Calculated properties

- wurtzite gallium mononitride, Fe-Ca pair (FeGa–CaGa), lowest-energy configuration for each charge state: HSE06 (remark: not checked against measurements) ΔEf (q = -1, EF = E_VBM) at a hydrostatic volume change ΔV/V0 = -1.5% 226 meV, ΔEf (q = -1, EF = E_VBM) at a hydrostatic volume change ΔV/V0 = +1.5% -223 meV, change in defect formation energy at -2% biaxial strain in the (001) plane for charge state -1, with the Fermi level at the VBM 460 meV, change in defect formation energy at +2% biaxial strain in the (001) plane for charge state -1, with the Fermi level at the VBM -653 meV, ΔE_form (-1% strain, uniaxial stress ∥ [100], q = -1, EF at VBM, most stable orientation) 38 meV, ΔE_form (+1% strain, uniaxial stress ∥ [100], q = -1, EF at VBM, most stable orientation) -126 meV
- C-type scandium sesquioxide, Ir atom occupying a Sc lattice site (IrSc), 8a site, 6-fold coordinated by O, average neighbour distance 2.12 Å, with elemental reservoirs: HSE06 (remark: a hybrid suits this metal reservoir poorly; not checked against measurements) formation energy in the -1 charge state with the Fermi level at the valence band maximum 12.95 eV, formation energy in the -3 charge state with the Fermi level at the valence band maximum 22.72 eV, formation energy in the -4 charge state with the Fermi level at the valence band maximum 27.68 eV
- gaseous HfCl3(OEt), name: trichloro(ethoxo)hafnium: G0W0@ωB97X-D3(BJ)//ωB97X-D3(BJ) (remark: not checked against measurements) binding energy of occupied level 13, counted from the highest, with levels of like energy grouped 21.1 eV, binding energy of occupied level 14, counted from the highest, with levels of like energy grouped 24.5 eV, binding energy of occupied level 15, counted from the highest, with levels of like energy grouped 24.6 eV, binding energy of occupied level 16, counted from the highest, with levels of like energy grouped 31.1 eV
- O-vacancy defect near the interface between GeO₂ and Ge(001), 5.1 Å into the amorphous GeO2 from interface 2, total charge +1, reaction: among the atoms of Ge-H-Ge, a step that breaks Ge-H and forms O-H: HISS (remark: one path at one site in one model; a more direct path may be much lower; not checked against measurements) activation energy of the forward reaction 2.88 eV, backward barrier 2.47 eV
- trigonal yttrium oxide fluoride, Ba atom occupying an Y lattice site (BaY): r²SCAN with HSE06 band edges (remark: a further charge may be stable; this method missed its lab check) most positive stable charge state 1 e, lowest stable charge state q -1 e
- InGaZnO₄ in the amorphous state, O atom (bonded to 1 In, 1 Ga and 1 Zn; 3.53 Å from the defect) at an O vacancy with one H 2.7 Å away (charge -1; as H on metal; the missing O was bonded to 1 In and 3 Zn; the metals nearest to the vacant site are In at 1.4 Å, Zn at 2.2 Å, Zn at 2.4 Å, Zn at 3.0 Å and In at 3.2 Å): LAK on r²SCAN geometries (remark: such values missed their lab check; a learned potential made the glass; metals trap two of the electrons, and in HSE06 such forms are almost never as stable as charge +1; includes a lasting rearrangement of the glass) nuclear quadrupole coupling constant C_Q of ¹⁷O 3.71 MHz
- P21/c ZrO₂ with 12.5% of the cations replaced by Al, charge-balanced by O vacancies at 3.12% site concentration, εxx = εyy = -2% referred to the polar phase's (001) plane, this phase's own lowest-energy orientation, one SQS realization, Zr₂₈Al₄O₆₂: r²SCAN+rVV10 average AIM (Bader) charge of Al 2.60 e, average AIM (Bader) charge of Zr 2.66 e, average AIM (Bader) charge of O -1.37 e
- amorphous phase of In-Ga-Zn-O with 2:1:3 cation stoichiometry, O atom (bonded to 3 In and 1 Zn; 3.09 Å from the defect) at an O vacancy holding two H (charge 0; as two H on metals; the missing O was bonded to 2 In and 2 Zn; nearest metals In at 2.2 Å, In at 2.2 Å, Zn at 2.4 Å, Zn at 3.1 Å and Zn at 3.1 Å): LAK on r²SCAN geometries (remark: such values missed their lab check; a learned potential made the glass) nuclear quadrupole coupling constant C_Q of ¹⁷O 4.00 MHz
- step Rh(CH₂CHCH₂)(CO)₂* + O* → Rh(CH₂CHCH)(CO)₂* + OH* on Rh(111) with a preadsorbed O coverage of 7.9 nm⁻², 1.01 nm² of surface per periodic cell: r²SCAN+rVV10//rev-vdW-DF2 (remark: the same calculation in rev-vdW-DF2 missed its lab check on clean surfaces' barriers; the layer rearranges into a higher form than its reference, and a lower one may exist; the search may have missed a lower arrangement of the layer; the slab's lower magnetic state isn't used) activation barrier from reactants adsorbed at infinite separation 1.74 eV, coverage-induced shift of the transition-state energy from its clean-surface value, both relative to the gas phase 2.57 eV
- the reaction Al(N(CH3)2)2(Cp)* → Al(N(CH3)2)2* + (Cp)* on Al-terminated Ni2Al3(10-11): optB88-vdW//rev-vdW-DF2 (remark: the same calculation in rev-vdW-DF2 missed its lab check; an adsorbate's ring lies on the surface, and has nearly left its metal) forward barrier Ea,fwd, referenced to the adsorbed reactant 0.63 eV
- F-terminated amorphous HfO₂ (6.7 F nm⁻²), surface Hf atom (bonded to 5 O and F, and to Ru of the adsorbate; 3.3 Å below the adsorbate-free surface's top heavy atom) beside intact adsorbed RuCp2, surface coverage 0.84 nm⁻²: HSE06 ΔSCF on r²SCAN+rVV10 geometries (remark: its lab check passed, but had no case like this; one small patch, and a learned potential made the glass; the surface is metastable, as it has a lower form; less sure for a transition metal in a compound) Hf 4f7/2 core-level shift with respect to the substrate line 0.74 eV
- reaction Ru(C6H6)(chd)* → Ru(cyclo[CCHCHCHCHCH])(chd)* + H* on Ru(10-15) precovered with 11.8 H per nm², 1.69 nm² cell, chd: 1,3-cyclohexadiene: rev-vdW-DF2 (remark: this method missed its lab check on clean surfaces' barriers; an adsorbate's ring lies on the surface, and has nearly left its metal) forward barrier Ea,fwd, referenced to the adsorbed reactant 0.82 eV
- zinc-blende boron nitride, H-vacancy pair (Hᵢ–Va_B), charge +1, spin 3/2, about C3v symmetry, nucleus: B with 4 N at 1.55 to 1.56 Å, 3.12 Å from the atom with the most spin, mean of 3 alike: HSE06 (remark: a state with opposed spins is lower; not HSE06's ground state) nuclear quadrupole coupling constant of ¹¹B 0.27 MHz, electric field gradient asymmetry parameter 0.36, site spin magnetisation (Voronoi-cell integration) 0.000 electrons, s-orbital spin population in the atom's PAW sphere -0.001 electrons
- homogeneous gas-phase protolytic reaction between IrClF₅ and HCl producing IrCl₂F₄ and HF: r²SCAN-D4 on a saddle from the learned potential OrbMol-v2 (remark: not checked against measurements; DFT didn't confirm this saddle; strong spin-orbit coupling is left out) transition-state electronic energy relative to the separated reactants (quartet path, step 1 of 2) 39.1 kJ/mol
- clean (0001) surface of β-Si₃N₄, N atom (bonded to N and O) of intact adsorbed N2O, surface coverage 0.67 nm⁻²: r²SCAN ΔSCF on r²SCAN+rVV10 geometries (remark: not checked against measurements; the surface is metastable, as it has a lower form; less sure, as electrons probably drifted into a level that the hole pulls down) core-level N 1s binding-energy shift (relative to N bonded to N and O in gaseous N2O) -6.03 eV, final-state (screening) part of the N 1s shift (relative to N bonded to N and O in gaseous N2O) -3.96 eV
- thermal ALD of Al3Ta on Al-terminated Al3Ta(110) from TaCp(CO)4, then Al(CH3CH(CH2)CH3)3, doses: 10 Pa for 2 s then 100 Pa for 10 s, with 5 s purges: a mean-field microkinetic model on r²SCAN+rVV10//rev-vdW-DF2 (worse than guessing on published processes) (remark: this model missed its lab check; the model has no sink for the precursor's carbon, so any that stays limits growth; saturation is unsure, as dense layers rebuild the surface; no growth of Al3Ta, with solid C favoured; that may be false, as this functional puts deposition too far uphill; the co-reactant alone keeps depositing its own metal; not yet steady) net Al gain per ALD cycle at a substrate temperature of 200 °C 0.46 atoms/nm²
- O-vacancy defect near the interface between SiO₂ and Si(110), 5.0 Å into the amorphous SiO2 from interface 1, total charge 0, reaction: Si-Si + a free H atom → Si• + H-Si, or a bridge of H: HSE06 (remark: one path at one site in one model; not checked against measurements) IS energy w.r.t. neutral site + H atom at infinite separation 0.13 eV, transition-state energy relative to the neutral site plus a free H atom 1.26 eV, E_final (ref. neutral site + isolated H atom) -1.34 eV
- amorphous phase of In-Ga-Zn-O with 1:3:2 cation stoichiometry, O atom (bonded to 1 In, 1 Ga and 2 Zn; 3.72 Å from the defect) at interstitial H (charge -1; as a hydroxyl; nearest metals Zn at 2.6 Å, Zn at 2.7 Å, Ga at 2.7 Å, In at 2.8 Å and Ga at 2.9 Å): LAK on r²SCAN geometries (remark: such values missed their lab check; a learned potential made the glass; metals trap two of the electrons, and in HSE06 such forms are almost never as stable as charge +1) nuclear quadrupole coupling constant C_Q of ¹⁷O 4.10 MHz
- aqueous cleavage of the Si-H bond of SiH(NH2)2-H (a cluster model of hydrogen-rich nitride or polysilazane) by water, in pure water, 3 extra waters treated explicitly, associative pathway other than the most favorable one found: r²SCAN-D4/SMD//B3LYP-D4 (remark: this method missed its lab check) ΔG‡ at 25 °C (maximum rise in G from the reactants or any prior minimum) 66.7 kJ mol⁻¹
- Mo(HI)(NH)I* dissociation to Mo(NH)I* + HI* on β-Mo₂N(001) (Mo/N termination): harmonic transition-state theory on rev-vdW-DF2 (remark: this method missed its lab check on barriers; the program warned about an electronic state) log10 of the rate constant of the forward reaction in s⁻¹ at 200 °C 12.4, log10 of the rate constant of the forward reaction in s⁻¹ at 300 °C 12.5, log10 of the rate constant of the forward reaction in s⁻¹ at 400 °C 12.5, log10(k_rev/s⁻¹) at 300 °C, per site at unit coverages 9.1
- a shorted capacitor of polar (Pca21) HfO2 (001) between Ti-ended TiN(111) electrodes, 10 cation planes thick, rock-salt TiN strained to fit the film, abrupt single-domain model, polarization counted from cubic fluorite: PBEsol on r²SCAN+rVV10 geometries (remark: not checked against measurements) through-thickness electric field in the film (positive along P, negative against it) 0.4 MV/cm
- gaseous W(NH2NH)(CH3)5: ωB97X-D3(BJ) dipole moment μ 4.27 D
- Y₂Si₂O₇ in the amorphous state, reaction Y-O + NH3 → Y-NH2 + H-O of one molecule with one Y-O bond, at one representative 2.3 Å Y–O bond, attacked Y coordinated by 7 O, leaving O by 4 Y at 98°, 105° and 125° to that bond: r²SCAN on r²SCAN+rVV10 geometries (remark: the same calculation in r2SCAN+rVV10 missed its lab check on reaction energies; a learned potential made the glass; other bonds change too; the search is unsure in glasses with a metal; the attacked bond doesn't fully break) reaction energy ΔE referenced to the isolated molecule and the bare glass, negative if favorable 1.13 eV
- beta-Ga2O3 (space group C2/m), K on Ga's site, on the Ga site with 6 O neighbours at a mean 2.00 Å, net spin 1 μB at charge -1 and 0 μB at charge -2: DD-r²SCAN (remark: one charge is never the lowest (negative U)) mass-weighted lattice relaxation ΔQ between the -1 and -2 charge states 2.57 amu^½ Å, largest atom displacement on changing charge state, -1/-2 0.19 Å